Calculated properties

InGaP (In content 6.25%)/GaAs0.1875P0.625Sb0.1875 heterojunction on a (001) AlAs0.4375P0.5625 substrate / HSE06 with spin–orbit coupling / conduction band offset ΔEc (positive if lower in In0.0625Ga0.9375P): 0.108 eV / valence band offset ΔEv (positive if lower in GaAs0.1875P0.625Sb0.1875): -0.450 eV / calculated Eg(In0.0625Ga0.9375P): 1.96 eV / calculated Eg(GaAs0.1875P0.625Sb0.1875): 1.62 eV
β-Al0.25In0.25Ga1.5O3/β-Al0.5In0.5GaO3 on β-Al0.25In0.25Ga1.5O3(001) / a dielectric-dependent hybrid with spin–orbit coupling / conduction band offset ΔEc (positive if lower in β-Al0.25In0.25Ga1.5O3): -0.000641 eV / calculated Eg(β-Al0.25In0.25Ga1.5O3): 4.93 eV / calculated Eg(β-Al0.5In0.5GaO3): 4.76 eV
CdS/Hg0.1875Zn0.4375Mg0.375Se heterojunction on a (001) InP substrate / HSE06 with spin–orbit coupling / conduction band offset ΔEc (positive if lower in CdS): 0.276 eV / valence band offset ΔEv (positive if lower in Hg0.1875Zn0.4375Mg0.375Se): -0.405 eV / calculated Eg(CdS): 2.09 eV / calculated Eg(Hg0.1875Zn0.4375Mg0.375Se): 1.96 eV
β-AlIn0.5Ga0.5O3/β-AlGaO3 heterojunction on a (010) β-Ga2O3 substrate / a dielectric-dependent hybrid with spin–orbit coupling / conduction band offset ΔEc (positive if lower in β-AlIn0.5Ga0.5O3): 1.04 eV / calculated Eg(β-AlIn0.5Ga0.5O3): 5.14 eV / calculated Eg(β-AlGaO3): 6.12 eV
AlAs/In0.125Al0.875As0.9375P0.0625 heterojunction on a (110) In0.9375Ga0.0625P substrate / HSE06 with spin–orbit coupling / conduction band offset ΔEc (positive if lower in AlAs): 0.0282 eV / valence band offset ΔEv (positive if lower in In0.125Al0.875As0.9375P0.0625): -0.0404 eV / calculated Eg(AlAs): 1.83 eV / calculated Eg(In0.125Al0.875As0.9375P0.0625): 1.82 eV
ZnCdSe (Zn content 12.5%)/CdMgSe (Cd content 31.25%) heterojunction on a (110) GaSb substrate / HSE06 with spin–orbit coupling / conduction band offset ΔEc (positive if lower in Zn0.125Cd0.875Se): 0.690 eV / valence band offset ΔEv (positive if lower in Cd0.3125Mg0.6875Se): 0.435 eV / calculated Eg(Zn0.125Cd0.875Se): 1.40 eV / calculated Eg(Cd0.3125Mg0.6875Se): 2.52 eV
SiGe (Ge content 71.875%)/Si0.71875Ge0.1875Sn0.09375 heterojunction on a (110) Si substrate / HSE06 with spin–orbit coupling / conduction band offset ΔEc (positive if lower in Si0.28125Ge0.71875): -0.274 eV / valence band offset ΔEv (positive if lower in Si0.71875Ge0.1875Sn0.09375): 0.172 eV / calculated Eg(Si0.28125Ge0.71875): 0.469 eV / calculated Eg(Si0.71875Ge0.1875Sn0.09375): 0.366 eV
AlAsSb (Sb content 25%)/Al0.9375Ga0.0625As0.5Sb0.5 heterojunction on a (001) GaAs0.5Sb0.5 substrate / HSE06 with spin–orbit coupling / conduction band offset ΔEc (positive if lower in AlAs0.75Sb0.25): 0.243 eV / valence band offset ΔEv (positive if lower in Al0.9375Ga0.0625As0.5Sb0.5): -0.182 eV / calculated Eg(AlAs0.75Sb0.25): 1.51 eV / calculated Eg(Al0.9375Ga0.0625As0.5Sb0.5): 1.57 eV